Within LAK on r2SCAN geometries, an O atom (bonded to 1 Ga and 3 Zn; 3.93 Å from the defect) at interstitial H (charge +1; as a hydroxyl; nearest metals Ga at 2.3 Å, Ga at 2.6 Å, In at 2.8 Å, In at 3.1 Å and In at 3.1 Å) in amorphous InGaZnO4 (cooled at 3 K/ps) (remark: such values missed their lab check; a learned potential made the glass) is found to have a quadrupole coupling C_Q of ¹⁷O of -3.03 MHz.
An O atom (bonded to 3 In and 1 Ga; 3.45 Å from the defect) at an O vacancy holding one H (charge -1; as H on metal; the missing O was bonded to 3 In; nearest metals In at 1.7 Å, In at 1.9 Å, In at 2.4 Å, Ga at 3.4 Å and In at 3.4 Å) in amorphous In-Ga oxide (In:Ga = 1:1) was studied in HSE06 on r2SCAN geometries (remark: such values missed their lab check; a learned potential made the glass; metals trap two of the electrons, and in HSE06 such forms are almost never as stable as charge +1), where its quadrupole coupling C_Q of ¹⁷O equals 3.21 MHz.